Q: What does r2SCAN+rVV10 give for trigonal ordered In₀.₂₅Al₀.₇₅Sb (#156)?
A: The bulk modulus B_0 is 54 GPa.

Q: What does r2SCAN give for rhombohedral TiNbCN (#160)?
A: The bulk modulus B_0 is 293 GPa.

Task: estimate the r2SCAN result for cubic Mg₂MoO₄ (#227).
Answer: bulk modulus B_0 163 GPa

Task: estimate the r2SCAN result for tetragonal Ba₂Nb₅O₉ (#123).
Answer: bulk modulus B_0 194 GPa

Task: estimate the r2SCAN+rVV10 result for cubic ordered CdTe₀.₈₇₅Se₀.₁₂₅ (#216).
Answer: bulk modulus B_0 44 GPa

Task: estimate the r2SCAN result for Ta3MoC4 (Pm-3m).
Answer: bulk modulus B_0 341 GPa

Q: What does r2SCAN+U give for BaCu2O4 (C2/m)?
A: The bulk modulus B_0 is 60 GPa.

Q: What does r2SCAN give for monoclinic NbMn₂P₁₂ (#15)?
A: The bulk modulus B_0 is 140 GPa.